r2SCAN+rVV10 predicts that Al5HfNi2 (No. 139) ((001) biaxial strain, ε = -1.5%) has a cell volume per atom of 13.9 Å3/atom.